Calculated properties

With LAK, we obtain for ScTa$_{2}$Ru$_{3}$ (P4/mmm) a density of states within about 0.2 eV of the Fermi level of 0.609 states/eV per atom.
With vdW-DF3-opt2, we obtain for Zn$_{4}$OTe$_{3}$ (P$\bar{4}$3m) (remark: doubtful) a density of states within about 0.2 eV of the Fermi level of 0.288 states/eV per atom.
With LAK, we obtain for WNi (P4/mmm) a density of states within about 0.2 eV of the Fermi level of 0.868 states/eV per atom and a mean Fermi velocity of 3.971 10⁵ m/s.
Calculations on AgYPd$_{2}$ (P4/mmm) with LDA yield a density of states within about 0.2 eV of the Fermi level of 0.309 states/eV per atom and a mean Fermi velocity of 5.748 10⁵ m/s.
Calculations on ZnSnAsSb (R3m) with revTPSS yield a density of states within about 0.2 eV of the Fermi level of 0.041 states/eV per atom.
With PBEsol, we obtain for Nb2Ta (C2/m) (+1% uniaxial strain along [100]) (remark: doubtful: it relaxed to a cell whose proportions differ from the given one's by over 8%) a density of states within about 0.2 eV of the Fermi level of 1.420 states/eV per atom, a mean Fermi velocity of 4.689 10⁵ m/s, an energy relative to the unstrained cell of 0.773 meV/atom and a uniaxial stress, positive in tension of 1.241 GPa.
Calculations on NiAs-type IrSn (P6$_{3}$/mmc) with r2SCAN yield a density of states within about 0.2 eV of the Fermi level of 0.371 states/eV per atom, a mean Fermi velocity of 8.431 10⁵ m/s, a shear modulus (Hill average) of 62.19 GPa, a Young's modulus (Hill average) of 166.6 GPa, an elastic constant C11 of 212.5 GPa and an elastic constant C12 of 146.0 GPa.
With rVV10, we obtain for Ti$_{2}$Ge (I4/mmm) a density of states within about 0.2 eV of the Fermi level of 0.741 states/eV per atom and a mean Fermi velocity of 2.165 10⁵ m/s.
With MS2, we obtain for LiBaTlSb$_{2}$ (I$\bar{4}$m2) a density of states within about 0.2 eV of the Fermi level of 0.196 states/eV per atom.
Calculations on ordered Sn$_{0.375}$Si$_{0.125}$Ge$_{0.5}$ (Amm2) ((100) plane strained biaxially by +0.5%) with r2SCAN yield a density of states within about 0.2 eV of the Fermi level of 0.051 states/eV per atom, an energy relative to the unstrained cell of 0.552 meV/atom and a mean in-plane stress, positive in tension of 0.624 GPa.
Calculations on V$_{2}$Ag$_{3}$ (I4/mmm) with WC yield a density of states within about 0.2 eV of the Fermi level of 1.168 states/eV per atom.
Calculations on V$_{3}$InO$_{6}$ (R3) with LDA yield a density of states within about 0.2 eV of the Fermi level of 0.773 states/eV per atom, a spin polarisation near the Fermi level of 98.77 % and a largest spin moment on one atom of 1.879 μB.